* In2Ga2P3As (R3m, no. 160), neutral gallium-on-indium antisite defect (site 2 of 4), cell size N_atoms = 48: r2SCAN+rVV10 calculated maximum gap around the Fermi energy 0.559 eV, calculated occupied-unoccupied gap 0.559 eV
* HfSnS3Se (P3m1, no. 156), phosphorus substitutional on sulfur (site 4 of 6), 1 in every 18 substituted: HISS (remark: doubtful) calculated maximum gap around the Fermi energy 1.060 eV